Calculated properties

tetragonal ordered PbCd0.5Hg0.5Se2 (I-42m, tetragonal) by PET-OMAD-S (machine-learned potential) → lowest zone-centre optic mode frequency (negative when imaginary) 25.11 cm⁻¹
AgCu (P4/mmm) by GGA-PBEsol → density of states within about 0.2 eV of the Fermi energy 0.285 states/eV per atom
monoclinic TaBiBa2O6 (C2/m, monoclinic), -4.5% [010] uniaxial strain, lateral dimensions fixed by HSE06 (remark: doubtful) → direction-averaged hole mass m_h (harmonic mean) 0.398 m_0
rhombohedral Be3Cd5Se6Te2 (R3m, rhombohedral) by optPBE-vdW (remark: doubtful: it includes the strain energy of another functional's geometry) → formation energy -0.5 eV/atom
KSmSe2 (R-3m), on the lattice of KSmTe2 by GGA-PBEsol → average distance from each atom to its closest neighbor 3.183 Å, ⟨d_NN⟩ (Se site, 6-fold coordination) 3.335 Å
MnIrZn4 (C2/m) by PET-OMat-S (machine-learned potential) → G_VRH 62.24 GPa, modulus of elasticity (Hill average) 160.9 GPa, Poisson's ratio (Voigt–Reuss–Hill average) 0.292, polycrystalline longitudinal sound velocity 4.611 km s⁻¹, transverse elastic wave velocity in the polycrystal 2.497 km s⁻¹, Debye temperature from elastic wave velocities 343.4 K
rhombohedral Ag5Ti2 (R-3m, rhombohedral), P = 6 GPa by MS-PBEl → density of states within about 0.2 eV of the Fermi energy 0.539 states/eV per atom
tetragonal Ni4MnY2Sb3 (P-4m2, tetragonal) by MACE-MPA-0 (machine-learned potential) (remark: without LO-TO splitting) → highest optical phonon frequency at Γ 260 cm⁻¹